compound  functional  remark  result
amorphous Ge36As21Te25S18  r²SCAN with HSE06's shift  a learned potential made the glass  optical constant n at 1550 nm 3.949
amorphous Al0.53Si0.4B0.07O1.39N0.21  r2SCAN  a learned potential made the glass  zero-frequency dielectric constant 6.76
amorphous Al0.56Hf0.44O1.13N0.4  r²SCAN with HSE06's shift  a learned potential made the glass  theoretical Tauc band gap 4.25 eV; optical constant n at 633 nm 2.046
amorphous Se67Te12Sb11Ge10  r²SCAN with HSE06's shift  a learned potential made the glass  optical constant n at 1550 nm 2.951
amorphous Ta70Zr30 oxide  r²SCAN with HSE06's shift  a learned potential made the glass  theoretical Tauc band gap 4.73 eV; optical constant n at 633 nm 2.144
Fe72B16Hf12 glass  r2SCAN  a learned potential made the glass  dens. 8.834 g/cm3; mean coordination number ⟨r⟩ 12.1; average bond length d_avg 2.558 Å; energy of formation -0.00564 eV per atom
amorphous Se76As13Ge11  r²SCAN+rVV10  a learned potential made the glass  dens. 4.239 g/cm3; E 13.0 GPa; mean coordination number ⟨r⟩ 2.35; average bond length d_avg 2.387 Å; energy of formation -0.0572 eV per atom
amorphous Se83As17  r²SCAN with HSE06's shift  a learned potential made the glass; this method failed a lab check: Tauc gap, between like materials  theoretical Tauc band gap 1.51 eV
amorphous HfO2-La2O3 (molar ratio 89.5:10.5)  r²SCAN with HSE06's shift  a learned potential made the glass  theoretical Tauc band gap 5.55 eV; optical constant n at 633 nm 2.078
amorphous TiO2-Y2O3 (molar ratio 78:22)  r²SCAN with HSE06's shift  a learned potential made the glass  theoretical Tauc band gap 4.33 eV; optical constant n at 633 nm 2.240
amorphous PbO-TiO2 (molar ratio 50:50)  r²SCAN+rVV10  a learned potential made the glass  dens. 6.462 g/cm3; E 51.1 GPa; average cation coordination 5.18; average bond length d_avg 2.194 Å; energy of formation -2.49 eV per atom
amorphous Si0.89Sr0.11O0.17N1.15  r2SCAN  a learned potential made the glass  zero-frequency dielectric constant 9.03